With HSE06 hybrid DFT, we obtain for TiMo3 in P21/m an electronic DOS in a window of about ±0.2 eV centered on the Fermi energy of 0.471 states/eV per atom.

Calculations on the (100) surface of LaYBi in P4/nmm (11.5 Å film) with HISS yield an electronic DOS in a window of about ±0.2 eV centered on the Fermi energy of 0.815 states/eV per atom.

With DFT (PBEsol), we obtain for the (100) surface of Ti₂NbCN₂ in I4mm (7.6 Å film) an electronic DOS in a window of about ±0.2 eV centered on the Fermi energy of 0.410 states/eV per atom.

With r2SCAN meta-GGA, we obtain for the (001) surface of SnGe2 in Cmcm (10.3 Å film, hydrogen-capped) an electronic DOS in a window of about ±0.2 eV centered on the Fermi energy of 0.041 states/eV per atom.

With DFT (PBEsol), we obtain for the (0001) surface of Ni₃S₂ in R32 (4.7 Å film) an electronic DOS in a window of about ±0.2 eV centered on the Fermi energy of 1.262 states/eV per atom.

With r2SCAN meta-GGA, we obtain for the (110) surface of MgPd₅Ag₄ in P4/mmm (8.9 Å film) an electronic DOS in a window of about ±0.2 eV centered on the Fermi energy of 0.300 states/eV per atom.

With r2SCAN meta-GGA, we obtain for CoPt₂ in Cmcm an electronic DOS in a window of about ±0.2 eV centered on the Fermi energy of 0.805 states/eV per atom, a near-E_F spin polarization of -47.46 % and a maximum atom-resolved spin moment of 2.135 Bohr magnetons.

Calculations on the (010) surface of ZrTi₄Ir in C2/m (6.7 Å film) with DFT (PBEsol) yield an electronic DOS in a window of about ±0.2 eV centered on the Fermi energy of 1.591 states/eV per atom.

With AM05, we obtain for the (100) surface of ZrRhPdAl in I-4m2 (6.2 Å film) an electronic DOS in a window of about ±0.2 eV centered on the Fermi energy of 0.697 states/eV per atom.

Calculations on Ca3Al2Si2 in Immm with DFT-LDA yield an electronic DOS in a window of about ±0.2 eV centered on the Fermi energy of 0.287 states/eV per atom.

With DFT (PBEsol), we obtain for the (001) surface of MoCoGe in Pnma (3.5 Å film) (remark: doubtful) an electronic DOS in a window of about ±0.2 eV centered on the Fermi energy of 0.833 states/eV per atom.

With DFT (PBEsol), we obtain for the (010) surface of Ba2CaNbO6 in C2/m (11.9 Å film) an electronic DOS in a window of about ±0.2 eV centered on the Fermi energy of 0.985 states/eV per atom.

Calculations on the (100) surface of YRu₂CP in Cmcm (3.7 Å film) with HSE03 yield an electronic DOS in a window of about ±0.2 eV centered on the Fermi energy of 0.355 states/eV per atom.

With r²SCAN+SOC, we obtain for the (110) surface of Ca₂PtAu in P4/mmm (12.4 Å film) (remark: doubtful) an electronic DOS in a window of about ±0.2 eV centered on the Fermi energy of 0.471 states/eV per atom.

Calculations on the (100) surface of ScHf₂Si₂ in P4/mbm (3.5 Å film) with r2SCAN meta-GGA yield an electronic DOS in a window of about ±0.2 eV centered on the Fermi energy of 1.217 states/eV per atom.

Calculations on a thin film exposing the (11-20) face of GdPtP (about 10 Å thick, with Y for the outermost Gd) with PBEsol+U+D3(BJ) yield an electronic DOS in a window of about ±0.2 eV centered on the Fermi energy of 0.362 states/eV per atom, a near-E_F spin polarization of -1.33 % and a maximum atom-resolved spin moment of 7.103 Bohr magnetons.

Calculations on HfNb₂Sn in P2₁/m with DFT (PBEsol) yield an electronic DOS in a window of about ±0.2 eV centered on the Fermi energy of 0.846 states/eV per atom, a shear modulus (VRH average) of 32.91 GPa, a VRH Young's modulus of 91.93 GPa, a Voigt-Reuss-Hill Poisson ratio ν_VRH of 0.397, a longitudinal acoustic velocity (polycrystalline average) of 4.342 km/s and a polycrystalline shear wave velocity of 1.797 km/s.

With mBEEF, we obtain for the (11-20) surface of ordered Hf₀.₅Ti₀.₅N in P6₃/mmc (7.7 Å film) an electronic DOS in a window of about ±0.2 eV centered on the Fermi energy of 0.375 states/eV per atom.

Calculations on HfTi₂Se₆ in P-31m with r²SCAN+D3(BJ) yield an electronic DOS in a window of about ±0.2 eV centered on the Fermi energy of 0.127 states/eV per atom.

Calculations on the (101) surface of Y₅PtZn₄ in P4/mmm (10.4 Å film) with HSEsol yield an electronic DOS in a window of about ±0.2 eV centered on the Fermi energy of 0.660 states/eV per atom.

Calculations on the (010) surface of MgSc5Se6 in C2/m (5.7 Å film) with r²SCAN+D3(BJ)-ATM yield an electronic DOS in a window of about ±0.2 eV centered on the Fermi energy of 0.553 states/eV per atom.

Calculations on the (110) surface of HoAu2In in Fm-3m (4.9 Å film) with DFT (PBEsol) (remark: doubtful) yield an electronic DOS in a window of about ±0.2 eV centered on the Fermi energy of 1.389 states/eV per atom.

With r2SCAN meta-GGA, we obtain for the (100) surface of Mg4LaIr2 in P42/mnm (12.6 Å film) an electronic DOS in a window of about ±0.2 eV centered on the Fermi energy of 0.458 states/eV per atom.

Calculations on the (001) surface of SrPd₄Si₂ in P4₂/mnm (7.5 Å film) with DFT-LDA yield an electronic DOS in a window of about ±0.2 eV centered on the Fermi energy of 0.452 states/eV per atom.

Calculations on a thin film exposing the (101) face of Rh₅Al (about 11 Å thick ({331} on the underlying cubic axes), with Ir for the outermost Rh) with DFT (PBEsol) yield an electronic DOS in a window of about ±0.2 eV centered on the Fermi energy of 1.205 states/eV per atom.

With HSE06 hybrid DFT, we obtain for Ca₂Fe₂Ge₂N in C2/m an electronic DOS in a window of about ±0.2 eV centered on the Fermi energy of 0.285 states/eV per atom.

Calculations on the (111) surface of Sc₃Ga in Pm-3m (10.0 Å film) with DFT (PBEsol) yield an electronic DOS in a window of about ±0.2 eV centered on the Fermi energy of 1.597 states/eV per atom.

Calculations on the (110) surface of Ru₂Ni₂Cu in I4/mmm (7.4 Å film) with DFT (PBEsol) yield an electronic DOS in a window of about ±0.2 eV centered on the Fermi energy of 1.181 states/eV per atom.

Calculations on Ta₂NbWRu₂ in Cmmm with DFT (PBEsol) yield an electronic DOS in a window of about ±0.2 eV centered on the Fermi energy of 0.724 states/eV per atom, a shear modulus (VRH average) of 104.0 GPa, a VRH Young's modulus of 276.2 GPa, a Voigt-Reuss-Hill Poisson ratio ν_VRH of 0.328, a longitudinal acoustic velocity (polycrystalline average) of 5.248 km/s and a polycrystalline shear wave velocity of 2.658 km/s.

With HISS+SOC, we obtain for the (110) surface of NbVMo₂ in Fm-3m (4.4 Å film) an electronic DOS in a window of about ±0.2 eV centered on the Fermi energy of 0.729 states/eV per atom.

With r²SCAN+SOC, we obtain for the (110) surface of MgIrAgIn in F-43m (9.1 Å film) an electronic DOS in a window of about ±0.2 eV centered on the Fermi energy of 0.392 states/eV per atom.

Calculations on the (11-20) surface of KPtF₆ in R-3m (11.4 Å film) with r2SCAN meta-GGA yield an electronic DOS in a window of about ±0.2 eV centered on the Fermi energy of 1.497 states/eV per atom.